Computed values

Calculations on randomly placed Zn atoms on Ru sites in ruthenium (space group P6₃/mmc, No. 194) (c = 12.0/100 per lattice site) with DFT (PBEsol) yield a typical dNN(Zn–Zn) of 2.66 Å, a typical nearest-neighbor distance from Zn to Ru of 2.63 Å and a typical dNN(Ru–Ru) of 2.60 Å.